Calculated properties

| crystal | symmetry | system | method | remark | result |
|---|---|---|---|---|---|
| cubic Cu3Mo | Fm-3m, cubic | - | EAM (force field) | without LO-TO splitting | highest-frequency Γ mode without LO–TO splitting 222 cm-1 |
| rhombohedral Co3IrTa2 | R-3m, rhombohedral | - | HISS | - | computed VBM–CBM gap 0.00 eV |
| SnGe2S6 | Fdd2 | - | DFT-PBEsol | - | electron effective mass m* 0.82 m_0 |
| monoclinic Hg3K6O | C2/m, monoclinic | under 2 GPa | DFT (r2SCAN) | - | lattice constant a 14.00 Å; cell length b 7.247 Å; cell length c 6.167 Å; mass per unit volume 4.532 g/cm3; average distance from each atom to its closest neighbor 2.630 Å; shortest Hg–neighbor distance in the first coordination shell 2.793 Å |
| Si3GeS6Se2 | P1 | - | DFT (LDA) | - | hole conductivity effective mass (directional harmonic mean) 1.614 m_0 |
| orthorhombic ordered MoGe0.25Si1.75 | Pmm2, orthorhombic | - | DFT (r2SCAN) | - | density of states N(E) averaged over approximately EF ± 0.4 eV 0.100 states/eV per atom |
| tetragonal Cu2ZrSr | P4/mmm, tetragonal | - | r²SCAN+SOC | - | density of states N(E) averaged over approximately EF ± 0.2 eV 0.825 states/eV per atom; Fermi velocity averaged over the Fermi surface 3.422 10⁵ m/s |
| cubic CrMoV2 | F-43m, cubic | (001)-plane biaxial strain: +3% | PET-OMat-S (machine-learned potential) | - | min. optical phonon freq. at Γ (imag. as negative) 208.1 cm-1 |
| Fr2RbBiH2F4 | I4/mmm | - | DFT (r2SCAN) | - | volume per atom 23.9 Å3/atom |
| orthorhombic ordered MgS0.2Se0.8 | Immm, orthorhombic | - | DFT-PBEsol | - | min. optical phonon freq. at Γ (imag. as negative) 87.05 cm-1; mean high-frequency relative permittivity 6.399; lattice thermal conductivity at 300 K, averaged over x, y and z 6.612 W/(m·K); mean phonon thermal conductivity κph at 300 K, excluding phonon-isotope scattering 6.720 W/(m·K); n∞ (orientational average) 2.530 |
| monoclinic ordered Rb0.5K0.5S3 | C2/m, monoclinic | - | DFT (LDA) | - | volume per atom 24.8 Å3/atom |
| Ta3W2 | I4/mmm | - | PET-OMat-S (machine-learned potential) | - | heat of formation -0.08 eV atom⁻¹ |